Computed values

GLLB-SC gives wurtzite tin carbide (+1.5% biaxial strain in the (0001) plane) an average electron effective mass of 0.07 mₑ.
RPBE predicts that YCu4In (F-43m) has a calculated bandgap energy of 0.0 eV.
PET-OMat-S (machine-learned potential) predicts that Ta3WVC5 (R3m) (remark: without LO-TO splitting) has a highest phonon wavenumber at q = 0 (without LO–TO splitting) of 656 cm⁻¹.
SCAN gives η-AuSn4 (Ccce) (on the lattice of CuSn4) a mean density of states in a window of roughly ±0.2 eV centred on E_F of 0.390 states/eV per atom.
LDA gives TaAlW5Mo (R3m) a mean density of states in a window of roughly ±0.2 eV centred on E_F of 0.646 states/eV per atom.
AM05 gives In5GaAs6 (Cm) (+2.4% biaxial strain in the (001) plane) a cell volume per atom of 29 Å^3/atom.
PBEsol gives In3AlN2Sb2 (Pmm2) (-1.6% uniaxial strain along [010]) a maximum first-shell bond length around antimony of 3.298 Å and a mean transverse strain ε_trans of 0.646 %.
PBEsol gives rocksalt gallium phosphide (Fm-3m) a density of 5.074 g/cc, a mean NN distance of 2.545 Å, a lattice parameter along the a axis of 5.089 Å and a d_min(Ga–any atom) of 2.545 Å. Experiment gives GaP (zincblende, F-43m) a density of 4.13 g/cm³ (300 K).
PET-OMat-S+D3(BJ) (machine-learned potential) predicts that α-Mg3Bi2 (P-3m1) has a ΔE_f of -0.2 eV per atom. Experiment gives it a formation enthalpy of -30.3 kcal/mol (298 K).
PBEsol predicts that GeSiO4 (Cmmm) (+3% biaxial strain in the (001) plane) has a maximum first-shell bond length around oxygen of 2.004 Å and a strain perpendicular to the (001) plane of -1.542 %.
PBEsol predicts that Ti3V3Al2C4 (P3m1) has a cell volume per atom of 12 Å^3/atom.
r²SCAN predicts that AuInCr4Se8 (F-43m) (on the lattice of AuInCr4S8) has a calculated bandgap energy of 0.0 eV.